Crystal & Space group & System & Method & Remark & Result & measured \\
\hline
BiIrTe & P213 & - & DFT-r2SCAN & - & mean polar LO phonon energy 19 meV & - \\
InLaO$_{3}$ & No. 167 & - & DFT-r2SCAN & has imaginary modes & maximum imaginary frequency in the phonon spectrum (given as negative) -80 1/cm; upper limit of the phonon spectrum 647 1/cm & - \\
BiIn$_{3}$S$_{4}$ & No. 9 & - & DFT-r2SCAN & - & Kurtz–Perry effective second-harmonic generation coefficient d$_{KP}$ 41.5 pm/V; max. d$_{SHG}$ (all polarizations parallel) 78.2 pm/V; Miller's delta 0.067 pm/V & - \\
CrFeO$_{3}$ & No. 148 & - & r2SCAN+U & - & average self-force constant of Fe 235 N/m; average self-force constant of Cr 361 N/m; average self-force constant of O 222 N/m & - \\
EuO$_{6}$SnTe & No. 149 & T/K = 300 & DFT-r2SCAN & - & lattice thermal conductivity along the a axis 6.4 W/(m·K); b-axis lattice thermal conductivity 6.4 W/(m·K); c-axis phonon thermal conductivity k$_{ph}$ 3.9 W/(m·K) & - \\
LiBa2Fe2N3 & C2/c & - & DFT-r2SCAN & - & average volume per atom 17.1 Å³ per atom & - \\
In$_{2}$S$_{5}$Te & No. 1 & - & r2SCAN+rVV10 & - & vib. free energy (50 K) 33 meV/atom; vib. free energy (100 K) 28 meV/atom; vib. free energy (200 K) 6 meV/atom; vib. free energy (298 K) -26 meV/atom; vib. free energy (600 K) -165 meV/atom; vib. free energy (1000 K) -409 meV/atom & - \\
AgCdCuSiTe$_{4}$ & No. 82 & - & r2SCAN and r2SCAN+rVV10 & - & optical permittivity ε$_{opt}$ 10.3; lattice contribution to the static dielectric constant 2.13; refr. index 3.20; linear birefringence 0.065; reflectance R (hν < E$_{g}$) 0.275; electronic contribution to the polarizability 42.1 Å³ per formula unit & - \\
Mg$_{6}$S$_{8}$Zr & No. 225 & - & DFT-r2SCAN & - & single-axis rms displacement u$_{rms}$ (Mg, 298 K) 0.101 Å; single-axis rms displacement u$_{rms}$ (Zr, 298 K) 0.092 Å; single-axis rms displacement u$_{rms}$ (S, 298 K) 0.085 Å & - \\
BiInLa$_{2}$O$_{7}$ & No. 74 & - & DFT-r2SCAN & without LO-TO splitting & maximum zone-center phonon frequency (no LO-TO splitting) 645 1/cm & - \\
AsBaNbO$_{6}$ & No. 14 & - & DFT-HSE06 & - & optical permittivity ε$_{opt}$ 3.21; refr. index 1.79; linear birefringence 0.090; reflectance R (hν < E$_{g}$) 0.080; electronic contribution to the polarizability 14.2 Å³ per formula unit & - \\
La2MoO6 & P21/c & at 300 K & DFT-r2SCAN & - & phonon thermal conductivity 1.5 W/(m·K); lattice contribution to thermal conductivity in the isotopically pure limit 1.5 W/(m·K); phonon thermal conductivity κ$_{ph}$ in grains of size 100 nm 1.3 W/(m·K); phonon thermal diffusivity 0.70 mm²/s; volumetric heat capacity at constant volume 2.20 MJ/(m³ K); heat-capacity-weighted anharmonic phonon linewidth as a percentage of frequency 5.6 & - \\
Ba$_{3}$O$_{26}$Si$_{4}$Ta$_{6}$ & No. 189 & - & DFT-r2SCAN & - & static dielectric constant 55.4 & - \\
H$_{8}$K$_{2}$N$_{4}$Zn & No. 2 & - & DFT-r2SCAN & without LO-TO splitting & maximum zone-center phonon frequency (no LO-TO splitting) 3476 1/cm & - \\
Cl$_{2}$La$_{3}$Si$_{3}$ & No. 12 & - & r2SCAN with spin–orbit coupling & The undoped crystal's own electrons and holes change the coefficient by 10 μV/K or more up to 10²¹ per cm³ at 300 K, up to 10²¹ at 600 K and up to 10²¹ at 900 K, and the second set's often at heavier doping and lower temperature too. Those values, of which some even have their sign reversed, hang on the overlap, and on giving electrons and holes the same relaxation time. r2SCAN can close a real gap. HSE06 gives these bands no gap & 300 K intrinsic carrier concentration 2.7e+21 cm⁻³; 600 K intrinsic carrier concentration 2.7e+21 cm⁻³; 900 K intrinsic carrier concentration 2.7e+21 cm⁻³ & - \\
IrO2F & Cc & at 300 K & DFT-r2SCAN & - & third-order force as a percentage of the second-order force for classical thermal displacements 16; percent of heat-carrying phonon scattering due to four-phonon processes 4; coherences' conductivity κ$_{C}$ as a percentage of total lattice thermal conductivity 1 & - \\
Zn3Al2S6 & R3 & at 600 K & DFT-r2SCAN & - & lattice thermal conductivity along the a axis 5.2 W/(m·K); b-axis lattice thermal conductivity 5.2 W/(m·K); c-axis phonon thermal conductivity k$_{ph}$ 4.8 W/(m·K) & - \\
Ca$_{3}$O$_{6}$Rh & No. 148 & T/K = 300 & DFT-r2SCAN & - & lattice contribution to the thermal conductivity along a within one grain of size 100 nm 4.5 W/(m·K); single-grain lattice thermal conductivity κ$_{l}$ (b axis, 100 nm grain) 4.5 W/(m·K); lattice thermal conductivity κ$_{L}$ of an individual 100 nm crystallite along the c axis 3.9 W/(m·K) & - \\
BiFeO$_{7}$Y$_{2}$ & No. 74 & - & r2SCAN+U & - & magnetic moment 0.00 μ_B/atom & - \\
HoPtBi & F-43m & electrons & DFT-HSE06 & - & S (300 K, doping 1e+18 cm⁻³) 19 μV/K; S (300 K, doping 1e+19 cm⁻³) -89 μV/K; S (300 K, doping 1e+20 cm⁻³) -47 μV/K & - \\
Cl$_{5}$K$_{2}$La & No. 62 & - & r2SCAN+rVV10 & - & calculated E$_{g}$ 4.82 eV & - \\
FO$_{4}$PTi & No. 15 & - & DFT-r2SCAN & - & specific heat at constant volume at 298 K 0.719 kJ/(kg K) & - \\
Ba$_{2}$GaInS$_{5}$ & No. 36 & - & DFT-HSE06 & - & optical permittivity ε$_{opt}$ 5.26; refr. index 2.29; linear birefringence 0.110; reflectance R (hν < E$_{g}$) 0.154; electronic contribution to the polarizability 31.9 Å³ per formula unit & - \\
Ag$_{2}$BaSe$_{3}$SnTe & No. 1 & - & r2SCAN+rVV10 and r2SCAN & signs depend on the cell's orientation & piezoelectric coefficient e21 0.17 C m⁻²; piezoelectric coefficient e22 0.24 C m⁻²; piezoelectric coefficient e23 0.06 C m⁻²; piezoelectric coefficient e24 0.00 C m⁻²; piezoelectric coefficient e25 -0.05 C m⁻²; piezoelectric coefficient e26 -0.11 C m⁻² & - \\
AlCdLa$_{3}$S$_{7}$ & No. 173 & T/K = 600 & DFT-r2SCAN & - & lattice contribution to the thermal conductivity along a within one grain of size 100 nm 0.72 W/(m·K); single-grain lattice thermal conductivity κ$_{l}$ (b axis, 100 nm grain) 0.72 W/(m·K); lattice thermal conductivity κ$_{L}$ of an individual 100 nm crystallite along the c axis 0.96 W/(m·K) & - \\
Ag$_{2}$NiS$_{4}$V & No. 111 & - & r2SCAN+U and HSE06 & - & largest longitudinal piezoelectric stress constant 0.04 C m⁻²; longitudinal d$_{max}$ 2.0 pC/N; maximum shear piezoelectric charge constant 4.6 pC/N; hydrostatic charge coefficient d$_{h}$ (absolute value) 0.0 pC/N; maximum g$_{33}$ over all directions 37.5 mV m/N; maximum thickness-mode electromechanical coupling coefficient k_t² 0.1 % & - \\
3R beta-CuSCN & R3m & - & DFT-r2SCAN & - & Cu c-axis RMS displacement at 298 K 0.105 Å; rms displacement of Cu perpendicular to c at 298 K 0.161 Å; C c-axis RMS displacement at 298 K 0.099 Å; rms displacement of C perpendicular to c at 298 K 0.144 Å; N c-axis RMS displacement at 298 K 0.098 Å; rms displacement of N perpendicular to c at 298 K 0.179 Å & - \\
FeLiO$_{4}$P & No. 63 & - & DFT-HSE06 & - & optical permittivity ε$_{opt}$ 2.97; refr. index 1.72; linear birefringence 0.026; reflectance R (hν < E$_{g}$) 0.071; electronic contribution to the polarizability 6.72 Å³ per formula unit & FeLiO4P (triphylite, Pnma): refractive index 1.7 (at 589 nm, greatest principal value), size of the birefringence 0.008 \\
Al$_{2}$Ga$_{2}$GeO$_{8}$ & No. 12 & - & DFT-r2SCAN & - & highest longitudinal-optic (LO) polar mode frequency 851 1/cm & - \\
InNOZn & No. 26 & T/K = 600 & DFT-r2SCAN & - & median free path ℓ of the phonons that carry heat 45 nm; median group speed of heat-conducting phonon modes 2.5 km s⁻¹; median relaxation time τ of the heat carriers 15 ps & - \\
Cu$_{2}$Nb$_{8}$O$_{21}$ & No. 12 & - & DFT-r2SCAN & - & average phonon frequency of the Cu atoms 108 1/cm; average phonon frequency of the Nb atoms 252 1/cm; average phonon frequency of the O atoms 453 1/cm & - \\
KAuSe2 & P4/mbm & at 600 K & r2SCAN+rVV10 & - & phonon thermal conductivity 1.4 W/(m·K); lattice contribution to thermal conductivity in the isotopically pure limit 1.4 W/(m·K); phonon thermal conductivity κ$_{ph}$ in grains of size 100 nm 1.2 W/(m·K); phonon thermal diffusivity 0.94 mm²/s; volumetric heat capacity at constant volume 1.53 MJ/(m³ K); heat-capacity-weighted anharmonic phonon linewidth as a percentage of frequency 6.2 & - \\